First-principles data

hexagonal Gd2O2S (P-3m1, #164); r2SCAN (remark: without LO-TO splitting); highest Γ-point phonon frequency 444 1/cm
Ca3Zn3BiP2H3 (R3); PET-OMat-S (machine-learned potential); lowest zone-center optical phonon frequency (negative if imaginary) 64.44 1/cm